DFT results

a-InGaZnO4 (low density, 4.75 g/cc), O atom (bonded to 2 Ga and 1 Zn; 2.74 Å from the defect) at an O vacancy (charge 0; the missing O was bonded to 1 In, 1 Ga and 1 Zn; nearest metals In at 1.5 Å, Zn at 1.7 Å, Ga at 2.7 Å, Zn at 2.9 Å and Zn at 3.5 Å) | LAK on r2SCAN geometries (remark: such values missed their lab check; a learned potential made the glass; includes a lasting rearrangement of the glass) | ¹⁷O quadrupolar coupling constant C_Q: 5.24 MHz
HfO2:Sr (Pca2₁, 3.12% cation-site substitution, 1.56% of O sites vacant for charge balance), (001) film, equibiaxial strain -3%, one SQS realization, cell contents Hf31SrO63 | r2SCAN+rVV10 (remark: not checked against measurements) | average clamped static dielectric constant: 19.3 | static relative permittivity εr along the film normal at constant strain: 21.3 | direction-averaged optical permittivity: 4.71 | static dielectric constant for E ∥ a (long axis), clamped cell: 17.1 | strain-clamped static dielectric constant εbb: 19.4 | static dielectric tensor component ε33 at fixed strain, with 3 along the polar axis c: 21.3
clean Si(100)-p(2×2) buckled-dimer surface after addition of 0.8 HCl per nm², recoil ejection of SiCl from the surface, T = 0 K, supercell area 1.18 nm², outward normal recoil of the whole SiCl species, with its Si atom 1.94 Å deeper than the topmost atom and 3 Si–Si bonds to the surface | r²SCAN (remark: on a coarse k-mesh that may miss the band edges) | calculated initial band gap of the slab (before the kick): 0.63 eV
single gas-phase pair of neutral Mn and Cd atoms, pair energy minus the sum of the isolated-atom energies, lowest state found | scalar-relativistic ωB97M-V (remark: not checked against measurements) | pair potential V(r) at r = 0.3 Å: 7751.1 eV | pair potential V(r) at r = 0.35 Å: 5214.5 eV | pair potential V(r) at r = 0.4 Å: 3635.8 eV | pair potential V(r) at r = 0.45 Å: 2619.0 eV | pair potential V(r) at r = 0.5 Å: 1936.0 eV | pair potential V(r) at r = 0.6 Å: 1043.5 eV
c-In2O3, B(i) | HSE06 + a hydrogenic model with r2SCAN's band mass (remark: a lower state may be missing; the host's gap may be too narrow; this method missed its lab check) | (3+/2+) triple donor level above the valence band: 2.38 eV | (3+/2+) triple donor level below the conduction band: 0.23 eV | (2+/+) double donor level above the valence band: 2.51 eV | (2+/+) double donor level below the conduction band: 0.10 eV | (+/0) donor level above the valence band: 2.58 eV | (+/0) donor level below the conduction band: 0.03 eV
monoclinic (P21/c) ZrO2 with Al on 18.8% of the cation sites and compensating vacancies on 4.69% of the O sites, stress-free, one quasi-random Zr26Al6O61 cell | GGA-PBEsol | average clamped static dielectric constant: 20.3 | smallest eigenvalue of the static εr tensor at zero strain change: 18.1 | intermediate principal value of the clamped static dielectric tensor: 20.6 | largest eigenvalue of the static dielectric tensor at fixed strain: 22.2
wurtzite AlN with Ca on 16.7% of the cation sites and Ta on 8.33% of the cation sites, stress-free, one quasi-random Al36Ca8Ta4N48 cell, single domain | GGA-PBEsol (remark: not checked against measurements) | piezoelectric stress constant e33: 1.75 C/m² | piezoelectric stress constant e31: -0.56 C/m² | piezoelectric stress constant e15: -0.40 C/m² | piezoelectric modulus e31,f of a laterally clamped film: -1.41 C/m²
Ru(0001) (clean surface), tetrakis(ethylmethylamido)hafnium adsorbed on a full inhibitor layer of aniline (bound by aniline → C6H6N* + ½ H2; 1.9 per nm²), less one molecule per cell,, supercell area of 1.57 nm² | optB88-vdW//r2SCAN+rVV10 (remark: not checked against measurements) | adsorption energy of the intact molecule, negative when bound: -2.41 eV